DFT results

1. Cs₃RbAg₂P₂ (Pm, No. 6), neutral point defect Rb_Ag, 32-atom host supercell, chemical potentials taken from the elemental phases: DFT-PBEsol energy of formation 1.56 eV
2. Sc₈Si₃Te₄Se (R3̄m, No. 166), neutral point defect Siᵢ, 32-atom host supercell, chemical potentials taken from the elemental phases: r²SCAN+D3(BJ)-ATM (remark: doubtful: it includes the strain energy of another functional's geometry) energy of formation 2.58 eV
3. GeSb₂S₄ (R3m, No. 160), neutral point defect Va_S (site 1 of 4), 28-atom host supercell, chemical potentials taken from the elemental phases: rev-vdW-DF2 (remark: doubtful: the cell, or its vacuum, may be too small for this result) energy of formation 1.84 eV
4. YRu₂Zn₂C (P4/mmm, No. 123), neutral point defect Hᵢ, 24-atom host supercell, chemical potentials taken from the elemental phases: r²SCAN+D3(BJ)-ATM+SOC energy of formation -0.02 eV
5. Cd₅STe₄ (Cm, No. 8), neutral point defect Hᵢ, 30-atom host supercell, chemical potentials taken from the elemental phases: SevenNet-l3i5 (machine-learned potential) energy of formation 0.62 eV
6. K₂ZnTe₂ (C2/c, No. 15), neutral point defect Va_K, 30-atom host supercell, chemical potentials taken from the elemental phases: DFT-r2SCAN energy of formation 3.17 eV
7. Mg2InN (R-3m), neutral Mg vacancy, 28-atom cell, from the pure elements: SevenNet-0 (machine-learned potential) energy of formation 2.48 eV
8. Ca₃YPt₄ (I4/mmm, No. 139), neutral point defect Va_Y, 32-atom host supercell, chemical potentials taken from the elemental phases: PET-OMat-S (machine-learned potential) energy of formation 4.21 eV
9. Mg₃Ag₄Al (R3̄m, No. 166), neutral point defect Va_Ag (14-fold site), 32-atom host supercell, chemical potentials taken from the elemental phases: DFT-PBEsol energy of formation 0.87 eV
10. ZrSeTe, neutral point defect Va_Te in a sheet, 36-atom host supercell, chemical potentials taken from the elemental phases: DFT-HSE06 (remark: doubtful: it includes the strain energy of another functional's geometry) energy of formation 2.42 eV
11. TiRu4NiAl2 (R-3m), neutral Al vacancy, 32-atom cell, from the pure elements: MACE-MPA-0 (machine-learned potential) energy of formation 4.05 eV
12. Sr₄PtPd₅P₆ (Immm, No. 71), neutral point defect Srᵢ, 32-atom host supercell, chemical potentials taken from the elemental phases: DFT-HSE06 (remark: doubtful: it includes the strain energy of another functional's geometry) energy of formation 3.48 eV
13. ScRhAu₂ (P4/mmm, No. 123), neutral point defect Va_Sc, 32-atom host supercell, chemical potentials taken from the elemental phases: DFT-r2SCAN energy of formation 3.87 eV
14. Y₆ScAlN₈ (R3̄m, No. 166), neutral point defect Va_Y (site 1 of 3), 48-atom host supercell, chemical potentials taken from the elemental phases: TM (remark: doubtful: it includes the strain energy of another functional's geometry) energy of formation 9.05 eV
15. Sr₅BiAs₂ (I4/mcm, No. 140), neutral point defect Va_Sr (4-fold site), 32-atom host supercell, chemical potentials taken from the elemental phases: DFT-PBEsol energy of formation 1.52 eV
16. Ba4Zn3 (R-3m), neutral Zn vacancy (8-fold site), 28-atom cell, Zn-rich: DFT-HSE06 (remark: doubtful: it includes the strain energy of another functional's geometry) energy of formation 0.64 eV